Calculated properties

| crystal | space group | system | method | remark | impurity–vacancy binding energy (positive if attractive) [eV] |
|---|---|---|---|---|---|
| niobium(IV) carbide | Fm$\bar{3}$m | vacancy-assisted hafnium migration, occupying the Nb lattice site, associated with a missing Nb atom | PBEsol on r2SCAN geometries | not checked against measurements; the ideal crystal is unstable in this method | -0.04 |